Calculations on the reaction CH3Cl(g) → CH3* + Cl* (dissociative adsorption; CH3 goes to the C atom and Cl to the Si atom) at two bonded surface atoms (bare Si and bare C) on otherwise H-covered 4H-SiC(11-20) (1.07 nm² cell) with RPBE//r2SCAN+rVV10 (remark: not checked against measurements) yield an initial-state adsorption energy ΔE_ads (negative if energetically favourable) of 0.03 eV and a reaction energy ΔEr with respect to the isolated reactants of -2.37 eV.

With RPBE//r2SCAN+rVV10, we obtain for the etch step (*O)3Si(NH2) + H2O(g) → (*O)3Si(OH) + NH3(g) (H2O replacing NH2) on α-cristobalite SiO2(101) with 4.9 NH2 per nm² (1.63 nm² cell) (remark: not checked against measurements; the surface is metastable, as it has a lower form) a binding energy of the reactant to the surface (negative if bound) of -0.21 eV, a relative energy of the separated products (separated reactants = 0) of -0.36 eV, an overall reaction energy at the best site identified (reactants and products both separated) of -0.56 eV and a relative energy of the adsorbed product state (separated reactants = 0) of -0.33 eV.

Calculations on the reaction Si2Cl6 → SiCl3* + SiCl3* (dissociative adsorption; SiCl3 = trichlorosilyl) on clean wurtzite ZnO(10-10) surface (A = 1.34 nm² per surface cell) with HSE06-D3(BJ)//r2SCAN+rVV10 (remark: not checked against measurements) yield a binding energy before reaction (negative if bound) of -2.50 eV and an energy of reaction, from isolated reactants to product of -3.19 eV.

Calculations on the reaction GaCH3(g) + H* → GaH(CH3)* (insertion in a surface bond) at a surface Ge atom on hydrogen-covered germanium (110) surface (A = 1.36 nm² per surface cell) with HSE06-D3(BJ)//r2SCAN+rVV10 (remark: not checked against measurements) yield a binding energy before reaction (negative if bound) of -0.53 eV and an energy of reaction, from isolated reactants to product of -1.57 eV.

With HSE06-D3(BJ)//r2SCAN+rVV10 with a CCSD(T) cluster correction, we obtain for the etch step (*Si)2(*SiI)SiI + NH3(g) → (*Si)2(*SiI)Si(NH2) + HI(g) (NH3 replacing I) on (2×1) Si(100) with one iodine atom chemisorbed on each atom of the surface dimers (simulation cell of 1.18 nm²) (remark: not checked against measurements; includes the strain of a crowded layer) a binding energy of the reactant to the surface (negative if bound) of -0.13 eV, a relative energy of the separated products (separated reactants = 0) of 0.38 eV, a relative energy of the adsorbed product state (separated reactants = 0) of 0.13 eV and a desorption energy of the gas-phase product of 0.25 eV.

With rev-vdW-DF2//r2SCAN+rVV10, we obtain for the reaction AsH3(g) → AsH2* + H* (dissociative adsorption; AsH2 goes to the Ge atom and H to the Sn atom) at the two atoms of one dimer (bare Ge and bare Sn) on otherwise H-saturated Ge(001)(2×1) (A = 2.56 nm² per surface cell) (remark: not checked against measurements) a binding energy before reaction (negative if bound) of -0.63 eV and an energy of reaction, from isolated reactants to product of -1.16 eV.

Calculations on the reaction O-H* + Si2Cl6 → O-Si(SiCl3)Cl2* + HCl (first ligand exchange; SiCl3 = trichlorosilyl) on a-Al2O3 with 7.2 OH/nm² (A = 1.11 nm² per surface cell) with ωB97M-V//r2SCAN+rVV10 (remark: not checked against measurements; one patch of a glass that a learned potential made; other bonds change too) yield a binding energy before reaction (negative if bound) of -1.50 eV, a reaction energy after desorption of the gaseous product, relative to the separated reactants of -1.40 eV, an energy change from separated reactants to products still adsorbed on the surface of -1.81 eV and a desorption energy of the gaseous product of 0.41 eV.

Calculations on the etch step (*C)2(*CH)CH + HCl(g) → (*C)2CHCl + *CH2 (HCl breaking the C-C dimer bond) on diamond(100)-(2×1) with 1 H per dimer carbon (2 per dimer) (simulation cell of 1.01 nm²) with rev-vdW-DF2//r2SCAN+rVV10 (remark: not checked against measurements) yield a binding energy of the reactant to the surface (negative if bound) of -0.14 eV and a ΔE_rxn from isolated reactants to product of 1.46 eV.

Calculations on the reaction AsH3(g) → AsH2* + H* (dissociative adsorption; AsH2 goes to the Al atom and H to the N atom) at two bonded surface atoms (bare Al and bare N) on pristine AlN(10-10) (in-plane supercell area of 1.23 nm²) with rev-vdW-DF2//r2SCAN+rVV10 (remark: not checked against measurements) yield an initial-state adsorption energy ΔE_ads (negative if energetically favourable) of -0.87 eV and a reaction energy ΔEr with respect to the isolated reactants of -2.06 eV.

With HSE06-D3(BJ)//r2SCAN+rVV10, we obtain for the ligand transfer F* + Hacac → acac* + HF, which hands acac to a top Sn atom (originally bonded to 5 O and 1 F) on fluorinated rutile SnO2(110) slab with 9.3 surface F per nm² (surface area of 1.29 nm² per cell) (remark: not checked against measurements; its electronic state is in doubt; sensitive to the slab's thickness) an initial-state adsorption energy E_ads (negative values indicate binding) of -0.68 eV.

Calculations on the reaction O-H* + TiCp(NMe2)3 → O-Ti(NMe2)3* + CpH (first ligand exchange) on OH-terminated anatase TiO2(001) with 4.7 terminal OH groups per nm² (A = 1.28 nm² per surface cell) with rev-vdW-DF2//r2SCAN+rVV10 (remark: not checked against measurements; charge probably enters the slab's conduction band, so it's sensitive to the k-mesh and method) yield a binding energy before reaction (negative if bound) of -0.63 eV.

With rev-vdW-DF2//r2SCAN+rVV10, we obtain for the ligand transfer F* + NbCl5 → Cl* + NbFCl4, which hands Cl to the added Zr atom (originally bonded to 6 F) on (100) surface of β-ZrF4 with one ZrF4 unit added (surface area of 1.54 nm² per cell) (remark: not checked against measurements) an initial-state adsorption energy E_ads (negative values indicate binding) of -0.68 eV, a ΔEr from isolated reactants to desorbed products of 0.07 eV, a reaction energy with products still adsorbed, relative to the separated reactants of -0.82 eV and a product desorption energy of 0.90 eV.

With HSE06-D3(BJ)//r2SCAN+rVV10, we obtain for the etch step (*N)SiF3 + CHF3(g) → *N(CHF2) + SiF4(g) (CHF3 breaking the last Si-N back bond; once the site has reacted with 2 HF) on amorphous Si3N4 surface with 4.3 F/nm² and 4.3 NH/nm² (four-coordinate Si site, Si-F = 1.57/1.58/1.58 Å and Si-N = 1.67 Å in the initial state, 1.67 Å bond dissociates, 1.16 nm² periodic cell) (remark: not checked against measurements; one patch of a glass that a learned potential made; one site of one small amorphous model; the surface is metastable, as it has a lower form) a binding energy of the reactant to the surface (negative if bound) of -0.34 eV.

Calculations on the ligand transfer O* + CH3COCl → O-CO(CH3)* + Cl*, which hands Cl to a top Mo atom (originally bonded to 6 O) on clean α-MoO3(010) (surface area of 1.29 nm² per cell) with r2SCAN+rVV10 (remark: not checked against measurements; the slab may be too thin) yield an initial-state adsorption energy E_ads (negative values indicate binding) of -0.41 eV and a reaction energy referenced to the separated reactants of 0.22 eV.

With RPBE//r2SCAN+rVV10, we obtain for the reaction O-H* + SiH2(NEt2)2 → O-SiH2(NEt2)* + HNEt2 (first ligand exchange) on hydroxylated monoclinic ZrO2(-111) with 2.3 terminal OH, 2.3 bridging OH and 2.3 H2O per nm² (A = 1.33 nm² per surface cell) (remark: not checked against measurements) a binding energy before reaction (negative if bound) of 0.53 eV, a reaction energy after desorption of the gaseous product, relative to the separated reactants of -0.30 eV, a ΔE_rxn from the separated reactants to the separated products, at the most favourable site found of 0.03 eV, an energy change from separated reactants to products still adsorbed on the surface of 0.10 eV and a desorption energy of the gaseous product of -0.40 eV.

Calculations on the reaction SiMe3(NMe2) → SiMe3* + NMe2* (dissociative adsorption) on Ni(111) clean surface (A = 0.83 nm² per surface cell) with r2SCAN+rVV10 (remark: not checked against measurements) yield a binding energy before reaction (negative if bound) of -1.18 eV and an energy of reaction from isolated reactants to product, at the best site identified of -1.40 eV.